Simulation summary

one extra H2O molecule (intact or dissociated into two OH groups) in low-density a-InGaZnO₄ (5.24 g/cm³), at a site beside a void where it rests at charge 0 as two hydroxyls, with O bonded to Zn at 1.99 Å, Zn at 2.04 Å, In at 2.25 Å, and O bonded to Zn at 2.02 Å, In at 2.18 Å by HSE06 (remark: a learned potential made the glass; not checked against measurements, and a related check on crystals missed; one site in one model) -> energy as two hydroxyls less that as the whole molecule -0.06 eV
the reaction RhCl(CO)2* + O* → RhCl(CO)* + CO2* on Rh(111) by harmonic transition-state theory on r2SCAN+rVV10//rev-vdW-DF2 (remark: the same calculation in rev-vdW-DF2 missed its lab check on barriers; the saddle is only one stage's, and another may be higher; a lower path, on which other bonds change too, may exist; DFT didn't follow the whole path; the slab's lower magnetic state isn't used) -> log10 of the forward rate constant in s⁻¹ (200 °C, per site at unit coverages) -6.2, log10 of the forward rate constant in s⁻¹ (300 °C, per site at unit coverages) -2.7, log10 of the forward rate constant in s⁻¹ (400 °C, per site at unit coverages) -0.3, log10 of the backward rate constant in s⁻¹ (300 °C, per site at unit coverages) 2.0
isolated slab with 8 metal-atom layers built from bulk ferroelectric Pca21 HfO₂ in the (011) orientation, P along c, 1 F⁻ added to the P+ surface and 1 H⁺ to the P− surface per 37 Å² by PBEsol on r2SCAN+rVV10 geometries (remark: not checked against measurements; rough, as the bare film leaves this phase) -> energy change from the bare film (per pair of charges put on the faces, taking up HF, negative if favorable) -1.551 eV
single gas-phase pair of neutral B and V atoms, lowest electronic state identified by scalar-relativistic r2SCAN -> energy of the next electron configuration found above the lowest (0.1 Å apart) 0.18 eV, energy of the next electron configuration found above the lowest (0.125 Å apart) 0.25 eV, energy of the next electron configuration found above the lowest (0.15 Å apart) 0.76 eV, energy of the next electron configuration found above the lowest (0.45 Å apart) 0.98 eV, energy of the next electron configuration found above the lowest (0.5 Å apart) 0.92 eV, energy of the next electron configuration found above the lowest (0.6 Å apart) 0.86 eV
wurtzite ZnO (P63mc), N on O's site next to a vacancy of O, charge 0, spin 1/2, about Cs symmetry, nucleus: O with 4 Zn at 1.94 to 1.99 Å, 1.94 Å from the atom with the most spin, mean of 2 alike, the higher in isotropic coupling's size of 2 such by HSE06 (remark: this charge is never the stable one) -> principal ¹⁷O hyperfine value (smallest in size) -14.3 MHz, principal ¹⁷O hyperfine value (middle in size) -14.4 MHz, principal ¹⁷O hyperfine value (largest in size) -26.0 MHz, core-polarization part of the isotropic ¹⁷O hyperfine coupling 2.91 MHz
zinc-blende GeSi, vanadium on the silicon site, ordered structure, charge state -1, 2 unpaired electrons, free-carrier scattering neglected, defect concentration 1 × 10²⁰ cm⁻³ by r2SCAN + T-matrix and Boltzmann transport (remark: this method missed its lab check on dopants that give free carriers; leaves out scattering by the defect's spin or reorientation; the real, disordered material conducts heat much less well) -> lattice thermal conductivity at 200 K 71.3 W/(m K), lattice thermal conductivity at 400 K 41.6 W/(m K), lattice thermal conductivity at 600 K 31.1 W/(m K)
gaseous CClI2, name: chlorodiiodomethyl radical by ωB97M-V without VV10//ωB97X-D3(BJ) -> dipole moment 0.44 D
am-Al₂O₃ with a surface OH concentration of 7.2 per nm², N atom (in C12H33HfN4; bonded to 2 C and Hf; one of 3 alike) of reacted Hf(NEtMe)4 (turned into C12H33HfN4 (with H from the slab, on O)), coverage = 0.45/nm2 by PBEsol ΔSCF on r2SCAN+rVV10 geometries (remark: its lab check passed, but had no case like this; one small patch, and a learned potential made the glass; the surface is metastable, as it has a lower form; other products may be lower) -> core-level N 1s binding energy (from the vacuum level of the adsorbate-free surface, calibrated to one measured line) 403.01 eV
adsorbate-free Cu(111), Cl atom (in Cl3MoO; bonded to Mo, and to Cu of the surface) of reacted MoOCl4 (split into Cl3MoO (on Cu) and Cl (on Cu)), coverage = 1.14/nm2 by r2SCAN on r2SCAN+rVV10 geometries (remark: other products may be lower) -> Bader charge of Cl (ground state) -0.52 e, Bader charge of Cl (with the core hole, counting its charge) -0.01 e, adsorbate's gain of Bader electrons with the core hole (which overstates the charge transfer) 0.70
triclinic HZO (P-1), lanthanum on the zirconium site (La_{Zr}), ordered alloy by r2SCAN with HSE06 band edges + a polaron self-interaction correction (remark: less sure for a partly filled d or f shell; a charge may not be stable; the host's gap may be too narrow; this method missed its lab check) -> transition level above valence band (0/-1) 1.00 eV, transition level below conduction band (0/-1) 4.38 eV
TiN(111), with a full layer of O in the places of the next N, and H on one O in three, F atom (bonded to Ti of the surface; one of 2 alike) of reacted SF6 (split into F4S (with no bond to the surface) and 2 × F (on Ti)), coverage 1.08 per nm² by PBEsol ΔSCF on r2SCAN+rVV10 geometries (remark: its lab check passed, but had no case like this; an idealized termination; other products may be lower) -> core-level F 1s binding energy (from the Fermi level, calibrated to one measured line) 684.68 eV
O vacancy near an interface of the Hf₀.₅Zr₀.₅O₂/SiO₂/Si(001) stack, 0.8 Å into the amorphous SiO2 from interface 3, the second interface of SiO2 with Hf0.5Zr0.5O2, at a site bonded to 1 Hf + 1 Si + 1 Zr by TASK (remark: one site in one model; one charge is only metastable; the defect moves or rebonds away from this site; not converged with the cell's size; the same calculation in HSE06 missed its lab check) -> transition level above valence band of Si (+2/0) -0.35 eV, transition level above valence band of Si (+1/0) -0.94 eV
monoclinic InAl₇N₈ (Cm), silicon at an interstitial site (Siᵢ), ordered alloy by r²SCAN (remark: this charge state isn't settled) -> distance from the Si atom to its nearest neighbour, N (charge 0) 1.66 Å
aqueous oxidation of the Ge-Si bond of GeH-Si at a corner of a ten-atom cage cut from silicon and capped with H, as on a (111) face, with Si elsewhere (a cluster model of SiGe) by H2O2, 3 extra explicit H2O, [etchant] = 1 M, multistep oxidation pathway by r2SCAN-D4/SMD//B3LYP-D4 (remark: this method missed its lab check; the change with temperature is unreliable; ωB97M-V's barriers for Ge and SiGe are far above those from measured etch rates) -> log10 of the Eyring rate per bond in s⁻¹ (80 °C, 1 mol/L of etchant) -0.7
reaction Ru(chd)* + O* → Ru* + cyclo[CH(O)CH2CH2CHCHCH]* on Ru(0001), chd: 1,3-cyclohexadiene by optB88-vdW//rev-vdW-DF2 (remark: this method puts whole depositions too far uphill) -> reaction energy (each species adsorbed separately) 0.76 eV
Sn-alloyed anatase TiO₂ with 1 Sn on the Ti sublattice per 8 formula units, epitaxial (101) film at +2% misfit strain, monoclinic Cm by PBEsol (remark: not checked against measurements) -> strain energy relative to the stress-free cell 23.3 meV per formula unit, mean in-plane stress (positive if tensile) 5.2 GPa
a 4-atom Sb cluster on α-cristobalite SiO2(101) with 4.9 F per nm², unreacted with the surface by PBEsol (remark: the same calculation in r2SCAN+rVV10 missed its lab check; the flat form isn't level) -> energy of the heaped or upright form less the flat-lying form -1.98 eV
the reaction CH3* → CH2* + H* on Al-terminated Al3Ti(110) by harmonic transition-state theory on RPBE//rev-vdW-DF2 -> log10 of the forward rate constant in s⁻¹ (200 °C) 0.0, log10 of the forward rate constant in s⁻¹ (300 °C) 2.0, log10 of the forward rate constant in s⁻¹ (400 °C) 3.5, log10 of the backward rate constant in s⁻¹ (300 °C, per site at unit coverages) 6.7
HfF₄ (100) surface, reaction Hf* + 4 F* + 2 CH3OH(g) → Hf vacancy + HfF2(OCH3)2(g) + 2 HF(g) at a top Hf atom (originally bonded to 6 F), A = 1.52 nm² per surface cell by RPBE//r2SCAN+rVV10 (remark: r2SCAN+rVV10 missed its lab check on which materials etch) -> overall reaction energy per atom removed 1.72 eV
4H-SiC (P63mc), O on C's site next to a vacancy of Si, in its lowest form at each charge by r²SCAN (remark: not checked against measurements) -> lowest principal value of the elastic dipole (positive if it expands the crystal) (charge 0) -4.9 eV, middle principal value of the elastic dipole (positive if it expands the crystal) (charge 0) -3.6 eV, highest principal value of the elastic dipole (positive if it expands the crystal) (charge 0) 5.7 eV
polar orthorhombic (Pca21) Hf0.5Zr0.5O2 with Sc on 18.8% of the cation sites and compensating vacancies on 4.69% of the O sites, stress-free, one quasi-random Hf13Zr13Sc6O61 cell, single domain, axis 1 the long one and 3 along the polarization as counted from fluorite by r2SCAN+rVV10 (remark: not checked against measurements; the polar phase is strongly distorted; a more distorted form of the stress-free polar phase is lower) -> elastic constant C11 338 GPa, elastic constant C22 407 GPa, elastic constant C33 416 GPa, elastic constant C23 134 GPa, elastic constant C13 106 GPa, elastic constant C12 135 GPa
clean tungsten (110) surface, (cyclopentadienyl)tris(dimethylamido)hafnium adsorbed on a full inhibitor layer of butanal (bound by butanal → C4H7O* + ½ H2; 4.0 per nm²), in-plane cell area 1.48 nm², pressure of the gas 10 Pa by transition-state theory on rev-vdW-DF2//r2SCAN+rVV10 (remark: not checked against measurements; with estimated vibrations) -> log10 of the equilibrium fractional coverage by the intact molecule, ignoring reactions (250 °C) -10.8
gas-phase ion-pair formation e⁻ + GaCl2(OiPr) → GaCl2⁻ + OiPr⁺ (rearranged) + e⁻ by ωB97M-V//ωB97X-D3(BJ) (remark: not checked against measurements) -> thermochemical threshold energy at 0 K 6.14 eV
(110) surface of niobium carrying 3.3 Cl per nm² on the terrace, etch step *NbO + *Cl → NbOCl(g) (the Nb is an adatom, and takes Cl from the terrace), A = 1.23 nm² per surface cell by RPBE//r2SCAN+rVV10 (remark: not checked against measurements; its electronic state is in doubt; the open-shell product is less sure) -> overall barrier (largest rise from any state to a later one, desorption included) 3.94 eV
reaction Mo(C6H6)2* → Mo(cyclo[CCHCHCHCHCH])(C6H6)* + H* on Si-terminated Mo3Si(110) by r2SCAN+rVV10//rev-vdW-DF2 (remark: this method puts whole depositions too far uphill) -> reaction energy (each species adsorbed separately) -1.40 eV
F dopant at the O site of amorphous In-Ga-O with cation ratio In:Ga = 3:1, former O site (4 × In, originally 2.13, 2.21, 2.31, 2.64 Å), E_F at CB edge, vs. 1/2 F₂ and 1/2 O₂ by HISS (remark: a learned potential made the glass; not checked against measurements; one site in one model) -> formation energy (charge +1) -1.62 eV
CH2CC adsorbed on Co/Si-terminated CoSi(100) by optB88-vdW//rev-vdW-DF2 (remark: the same calculation in rev-vdW-DF2 missed its lab check) -> formation energy (against CH4(g) and H2(g)) 4.38 eV
reaction SiH₂(SiH₃)-SiH₃ + F⁻ (Si-Si cleavage, aqueous, Si cluster model), associative pathway, 3 additional explicit waters, etchant concentration 1 mol/L by ωB97M-V/C-PCM//B3LYP-D4 (remark: this method missed its lab check; no saddle was found, so a constrained structure stands in for it) -> Gibbs energy of the second transition state relative to the separated reactants (Si-Si breaks, 25 °C) 94.7 kJ/mol
bare, unpassivated (110) RuAl, surface Al atom (bonded to 6 Ru and 3 Al, and to 2 C and Co of the adsorbate; 0.2 Å below the adsorbate-free surface's top heavy atom) beside intact adsorbed dicobalt hexacarbonyl tert-butylacetylene, coverage = 1.00/nm2 by r2SCAN+rVV10 (remark: at best metastable, as a reacted form is lower) -> shortest bond length Al-Ru 2.45 Å, longest bond length Al-Ru 2.63 Å, shortest bond length Al-Al 2.87 Å, longest bond length Al-Al 2.92 Å, shortest bond length Al-C (to the adsorbate) 2.24 Å, longest bond length Al-C (to the adsorbate) 2.27 Å
gaseous GeCl2(PMe3)⁺, doublet, cation of: dichloro(trimethylphosphine)germanium by ωB97X-D3(BJ) -> zero-point energy 3.225 eV
NiAs-type IrSn (P63/mmc), r2SCAN structure by r2SCAN + Boltzmann transport with a constant mean free path (remark: this method missed its lab check) -> apparent carrier density from the size of the mean Hall coefficient at 295 K 7.58 ×10²² cm⁻³, Hall mobility at 295 K per nm of mean free path 0.739 cm²/(V s)
orthorhombic titanium disilicide (Fddd), freestanding NW (wire axis ∥ [010], D = 0.44 nm), crystal axes a, b, c in increasing length, each repeating unit containing 9 atoms as Ti₃Si₆ by r²SCAN (remark: not checked against measurements; partly reconstructed from the ideal cut; magnetic here, unlike the bulk, perhaps spuriously) -> excess energy over the bulk crystal (0 K) 1.417 eV/atom, excess energy per nominal surface area (0 K) 1.79 J/m²